Computed values

With PBEsol+DMFT, we obtain for Ti₂SeS [#164] a largest lasting moment of a d shell in the paramagnet of 0.313 μB, a largest instantaneous moment of a d shell of 1.651 μB and a mass enhancement of the quasiparticles of 1.346.
With rev-vdW-DF2, we obtain for Al₆AgNi₃Pt₂ [#38] (remark: doubtful: it includes the strain energy of another functional's geometry) an energy of formation of -0.64 eV/atom.
With HSE06, we obtain for Al₆Cu₂CoRu [#156] a bulk modulus of 132 GPa.
Calculations on SnHf2SSe5 [Cm] with MS-PBEl (remark: doubtful: it includes the strain energy of another functional's geometry) yield an energy of formation of -0.99 eV/atom.
With PBEsol, we obtain for Al₃PtNi₂ [#156] a bulk modulus of 156 GPa.
With LDA, we obtain for AsS₂ [#164] a volume of 18.9 Å³/atom.
Calculations on 1T-TiSe₂ (uniaxial strain ∥ [11̄00]: +1.5%) with MS2 yield a density of states within about 0.2 eV of the Fermi level of 0.209 states/eV per atom and a mean Fermi velocity of 3.058 10⁵ m/s.
Calculations on Al₃NiPt₂ [#115] (at 12 GPa) with EAM (force field) yield a volume of 15.0 Å³/atom.
Calculations on CoTaP [#62] with r²SCAN yield a computed band gap of 0.00 eV.
Calculations on C₄H₄Cl₂ [#2] (at 3 GPa) with sX-LDA yield a computed smallest direct gap of 2.854 eV.
Calculations on PbAu₃La₄ [#25] (lattice fixed to that of La₄Au₃Ge) with r2SCAN+SOC yield a density of states within about 0.2 eV of the Fermi level of 0.865 states/eV per atom.
Calculations on NbSn2S3Se3 [R3] with TM yield a computed band gap of 0.00 eV.